First-principles data

wurtzite GaN [P63mc], Ge on Ga's site next to interstitial H, net spin 0 μB at charge +2 and 1 μB at charge +1, in a metastable form at charge +2 | HSE06 hybrid DFT (remark: one charge is never the lowest (negative U); the pair isn't bound at some charges; such barriers missed their lab check, and real ones can be far lower) | classical hole trapping barrier from configuration-coordinate potential energy curves, defect charge +1 before capture 0.45 eV
polar Pca2₁ phase of Hf0.5Zr0.5O2 with 6.25 cat.% Gd and compensating vacancies on 1.56% of O sites, clamped to the polar phase's (111) plane at +2% biaxial strain, in its own lowest orientation, one quasi-random Hf15Zr15Gd2O63 cell | DFT-LDA (remark: not checked against measurements) | ΔE relative to the polar Pca2_1 film 0.0 meV per formula unit
NH2/NH-terminated amorphous Si3N4 (4.3 NH2/nm², 4.3 NH/nm²), pentakis(dimethylamido)tantalum adsorbed, 1.16 nm² cell | transition-state theory on rev-vdW-DF2//r2SCAN+rVV10 (remark: not checked against measurements; one patch of a glass that a learned potential made; the slab has a lower form) | activation energy for molecular desorption from the Arrhenius equation at 250 °C 0.77 eV | log10 of the molecular desorption rate constant in s⁻¹ at 150 °C 9.8 | log10 of the molecular desorption rate constant in s⁻¹ at 250 °C 11.6 | log10 of the molecular desorption rate constant in s⁻¹ at 350 °C 12.8
a free-standing (101) film of 8 cation layers cut from polar orthorhombic (Pca21) Hf0.5Zr0.5O2, polar axis c, Hf and Zr in alternate planes, with 4 H2O taken up on each face per 37 Å² cell | r2SCAN+rVV10 (remark: the same calculation in HSE06 missed its lab check; it may have no barrier to the lower form; some molecules are loosely bound and turn easily; sensitive to the arrangement of H; only metastable; the k-mesh can miss a band edge) | ionization energy from the bulk VBM at the positive polar surface 4.41 eV | IP (bulk VBM, P⁻ surface) 6.65 eV
amorphous In-Ga-Zn oxide (In:Ga:Zn = 4:2:3), O atom (neighbours Zn at 1.94 Å (which has 4 O), In at 2.05 Å (5 O), In at 2.16 Å (5 O)), defect-free, quenched sample 1 | r2SCAN ΔSCF (remark: not checked against measurements; a learned potential made the glass) | O 1s core-level shift (CLS) from the mean O binding energy in the pristine film -0.02 eV
polar orthorhombic (Pca21) Hf0.5Zr0.5O2 with Sr on 6.25% of the cation sites and compensating vacancies on 3.12% of the O sites, (001) film at 0% biaxial strain, one quasi-random Hf15Zr15Sr2O62 cell, single domain, axis 1 the long one and 3 along the polarization as counted from fluorite | DFT-LDA (remark: not checked against measurements) | piezoelectric coefficient e33 -1.59 C/m² | piezoelectric coefficient e31 -0.83 C/m² | piezoelectric coefficient e32 -1.72 C/m² | piezoelectric coefficient e15 -0.14 C/m² | piezoelectric coefficient e24 0.59 C/m²
gas-phase dissociation Ru(CO)(PMe3) → Ru(PMe3) + CO | r2SCAN-D4//ωB97X-D3(BJ) (remark: not checked against measurements; a ground state's spin is unsure) | bond cleavage energy at 0 K 2.81 eV
individual Mo ad-atom on Mo(110) whose topmost layer has one in four atoms replaced by Zn | transition-state theory on r2SCAN+rVV10 (remark: not checked against measurements; the added element's arrangement is assumed; the prefactor is assumed, and may be tenfold off) | rate constant kex(25 °C) per path for exchange with a surface atom 1.8e-08 s⁻¹ | rate constant kex(100 °C) per path for exchange with a surface atom 0.00022 s⁻¹ | rate constant kex(250 °C) per path for exchange with a surface atom 9.7 s⁻¹ | rate constant kex(400 °C) per path for exchange with a surface atom 3700 s⁻¹
In-Ga-Zn oxide (amorphous, 1:1:4 metal atomic ratio), O atom (bonded to 1 In, 1 Ga and 1 Zn; 3.27 Å from the defect) at interstitial H (charge +1; as a hydroxyl; nearest metals Zn at 2.3 Å, Ga at 2.4 Å, Ga at 2.7 Å, Zn at 2.8 Å and Zn at 3.2 Å) | HSE06 on r2SCAN geometries (remark: such values missed their lab check; a learned potential made the glass; includes a lasting rearrangement of the glass) | nuclear quadrupole coupling constant C_Q of ¹⁷O 5.84 MHz
sapphire (aluminum(III) oxide), substitutional Co on the Al site, charge -1, 3 unpaired electrons, no free-carrier scattering, averaged over directions | HSE06 (partly with r2SCAN force constants) + T-matrix and Boltzmann transport (remark: the same calculation in r2SCAN missed its lab check on dopants that give free carriers; the defect's scattering is probably a little low; leaves out scattering by the defect's spin or reorientation) | kL (300 K, defect conc. 1e17 cm⁻³) 37.3 W/m-K | lattice thermal conductivity κL (300 K, 1e18 defects/cm³) 37.2 W/m-K | phonon thermal conductivity at 300 K and a defect density of 1 × 10¹⁹ cm⁻³ 36.5 W/m-K | phononic thermal conductivity at 300 K with 1 × 10²⁰ defects per cubic centimeter 31.4 W/m-K | phonon thermal conductivity at 300 K and a defect density of 1 × 10²¹ cm⁻³ 19.4 W/m-K
Al(111) with one top-layer Al atom replaced by Ge | rev-vdW-DF2 (remark: this method missed its lab check on pure metals) | substitution energy E_sub (Ge on the Al site, elemental solid reference states) 0.10 eV | E_segr from a like site at 4.7 Å depth to this site (negative if exothermic) -0.30 eV
gas-phase reaction SiH2Cl2 → SiHCl2 + H | PBE0-D3(BJ) | bond-breaking enthalpy at 298 K 362.4 kJ/mol | entropy change of the reaction at 298 K and 1 bar 124 J/(mol K)
orthorhombic ScNiB4 [Pbam, orthorhombic], r2SCAN structure, axes c < a < b | HSE06 + Boltzmann transport with a constant mean free path (remark: not checked against measurements) | transverse orbital magnetoresistance Δρ/ρ at Bλ = 100 T nm (averaged over three axes) 2.1 % | transverse orbital magnetoresistance Δρ/ρ at Bλ = 1000 T nm (averaged over three axes) 51 % | orbital magnetoresistance with field parallel to current (average of three axes, B times mean free path = 100 T nm) 1.2 % | orbital magnetoresistance with field parallel to current (average of three axes, B times mean free path = 1000 T nm) 22 %
tetragonal dizirconium silicide [I4/mcm, tetragonal], averaged over orientations, single crystal with fully diffuse surfaces | PBEsol + a Boltzmann size-effect model (remark: not checked against measurements; its bulk resistivity comes from a calculation that missed its lab check) | electrical resistivity at T = 295 K for a square cross-section interconnect line with 5 nm width 65.1 micro-ohm cm | electrical resistivity at T = 295 K for a square cross-section interconnect line with 10 nm width 43.8 micro-ohm cm | electrical resistivity at T = 295 K for a square cross-section interconnect line with 20 nm width 33.0 micro-ohm cm | electrical resistivity at T = 295 K for a square cross-section interconnect line with 50 nm width 26.8 micro-ohm cm
gas-phase reaction P(vinyl)3 → PH(vinyl)2 + C2H2 | ωB97M-V//PBE0-D3(BJ) (remark: not checked against measurements) | enthalpy of reaction at 298 K 165.2 kJ/mol | reaction Gibbs energy, ΔrG, at T = 298 K and p = 1 bar 119 kJ/mol | reaction Gibbs energy, ΔrG, at T = 500 K and p = 1 bar 87 kJ/mol | reaction Gibbs energy, ΔrG, at T = 700 K and p = 1 bar 54 kJ/mol
low-density amorphous InGaZnO4 (5.53 g/cm³), O atom (bonded to 2 In and 1 Ga; 3.81 Å from the defect) at interstitial H (charge +1; as a hydroxyl; nearest metals Ga at 2.3 Å, In at 2.8 Å, In at 2.9 Å, In at 3.2 Å and In at 3.3 Å) | r2SCAN meta-GGA (remark: not checked against measurements; a learned potential made the glass; without the cell's charged background, about 0.2 eV higher per unit of positive charge; with the core hole its sign may differ) | initial-state O 1s core-level shift (CLS) from the mean O binding energy in the defect-free film -0.09 eV | change in the atom's initial-state O 1s binding energy on introducing the defect 0.20 eV
single Co adatom on free-standing pristine monolayer h-BN under 2% biaxial tensile strain | HSE06+rVV10 on r2SCAN+rVV10 geometries (remark: not checked against measurements; assumes that the spin changes freely) | through-sheet diffusion barrier from where the atom lands 5.66 eV
unsaturated bond on a Ga atom bonded to three N atoms, close to the interface of SiO2 on the polar faces of GaN, 0.7 Å into the GaN from interface 1, the Ga face, (0001), of GaN against SiO2, total charge 0, reaction: Ga• + H2O → Ga-OH + H | r2SCAN+rVV10 + transition-state theory with a kT/h prefactor (remark: one path at one site in one model; the released atom ends up bonded, not free; may include a change elsewhere in the stack; not checked against measurements) | common logarithm of the forward rate coefficient in s⁻¹, with zero-point correction, at 125 °C -3.5 | common logarithm of the forward rate coefficient in s⁻¹, with zero-point correction, at 400 °C 3.4
θ-tantalum(III) nitride [P-6m2, hexagonal], substitutional Be on the Ta site | RPBE (remark: not checked against measurements) | Ω_rel -2.9 Å^3 | local moment of the impurity atom 0.0 Bohr magnetons | ΔM_tot (defective minus pristine cell) 0.0 Bohr magnetons | dE_f/dε for biaxial strain in the (001) plane, tension positive 116 meV/% | strain derivative of the defect formation energy under uniaxial tension along [100] 41 meV/%
zinc-blende boron nitride, native B interstitial, charge +3, atom: B with 4 N at 1.52 Å and 6 B at 1.96 Å, part of the defect | PBEsol ΔSCF on r2SCAN geometries (remark: such values missed their lab check, which had only other elements) | B 1s core-electron binding energy shift (ΔCEBE) relative to the pristine lattice 5.26 eV
t-phase (P42/nmc) HfO2 with Si dopants on 12.5% of cation sites filling adjacent cation planes in turn, planes normal to b in the polar phase, stress-free, Hf28Si4O64 cell | r2SCAN+rVV10 | CN_eff(Si) 4.0 | mean Si bond length 1.666 Å | CN_eff(Hf) 6.8 | mean Hf bond length 2.142 Å | CN_eff(O) 2.8 | mean O bond length 2.016 Å
reaction of HF with the arsenic-doped oxide model cluster SiF3-OAs(OH)2 in water that breaks the Si–O bond, 3 further explicit waters, etchant at 1 mol/L, associative path | ωB97M-V/SMD//B3LYP-D4 (remark: this method missed its lab check; a structure keeps a stray imaginary mode) | ΔG of adduct intermediate IM4 with respect to the separate reactants at 25 °C 10.2 kJ/mol
In-Ga-Zn oxide (amorphous, 1:1:2 metal atomic ratio), O atom (bonded to 4 Zn at 1.91 to 2.11 Å), defect-free, quenched sample 1 | r2SCAN with semicore states (remark: such values missed their lab check; a learned potential made the glass) | nuclear quadrupole coupling constant C_Q of ¹⁷O 2.27 MHz
bond scission of adsorbed SiHCl that gives SiCl* and H* on tungsten (110) | optB88-vdW//rev-vdW-DF2 (remark: the same calculation in rev-vdW-DF2 missed its lab check) | activation barrier relative to the adsorbed reactant 0.03 eV